1. 3C-SiC (F-43m), Ru on C's site, neutral, 1e20 defects/cm³: r²SCAN + T-matrix and Boltzmann transport (remark: this method missed its lab check; may not be converged in the phonon mesh) lattice thermal conductivity suppression (1 − κL/κL,0) at room temperature 61 %, increase in inverse thermal conductivity at room temperature 3.1 m K/kW